crystal; symmetry; method; ΔE_mix vs. F4̄3m NbCoGe and F4̄3m TaCoGe [meV/atom]
TaNb₃Co₄Ge₄; No. 215; OFR2; -0.291